Formula; Symmetry; System; Theory; Remark; ε(0)
ScIn2AlN4; P2/m; -; DFT-PBEsol; -; 41.9
GaIn2B2N5; Cm; -; DFT-PBEsol; doubtful; 22.6
LaNbSe4; P2/c; -; DFT (r2SCAN); doubtful; 24.3
ZnN6; C2; +3% [100] uniaxial strain, lateral dimensions fixed; DFT-PBEsol; -; 4.9
CdB2O4; Cccm; +1.6% uniaxial deformation along [100]; DFT (r2SCAN); -; 10.2
Na3AuSe2; R-3c; -; DFT-PBEsol; -; 8.6
Si3GeO8; P1; -; DFT-PBEsol; -; 4.3
LiHgBiF6; P3; +0.5% uniaxial deformation along [0001]; DFT (r2SCAN); -; 38.0